Task: estimate the at 1064 nm, r2SCAN carried to HSE06's gap by Miller's rule result for ordered PbZr₀.₅Ti₀.₅O₃ (R3m) (wavelength: 1064).
Answer: max. d_eff (phase-matched, λ = 1064 nm) 2.43 pm/V, nonlinear optical figure of merit d²/n³ for phase matching at 1064 nm 0.42 pm²/V², orientationally averaged second-order non-linear coefficient d for a 1064 nm pump 7.23 pm/V and max. d_SHG (all polarizations parallel, λ = 1064 nm) 12.80 pm/V